## fluorinated m-HfO2(001) with 7.6 bridging F/nm², O atom (bonded to C) of intact adsorbed CO, at a coverage of 0.95/nm²
PBEsol ΔSCF on r²SCAN+rVV10 geometries results
remark: its lab check passed, but had no case like this; one of several forms of this termination; the surface is metastable, as it has a lower form; less sure, as electrons probably drifted into a level that the hole pulls down
core-level O 1s binding energy (from the vacuum level of the adsorbate-free surface, calibrated to one measured line): 541.38 eV
core-level O 1s binding-energy shift (relative to the substrate's own line): 4.87 eV